{"formula": "In2Fe2CSe", "sg": "P4mm", "xc": "LDA", "density of states N(E) averaged over approximately EF ± 0.2 eV [states/eV per atom]": 0.524}
{"formula": "ZrGeSi2O8", "sg": "Pm", "xc": "r2SCAN+D3(BJ)-ATM", "direction-averaged hole mass mh (harmonic mean) [m0]": 1.680}
{"formula": "Cd4MgS3Te2", "sg": "I4mm", "xc": "MACE-MPA-0 (machine-learned potential)", "mean atomic volume [A^3/atom]": 24.5}
{"formula": "W3GeSi5", "sg": "Imm2", "xc": "WC", "computed electronic band gap [eV]": 0.00}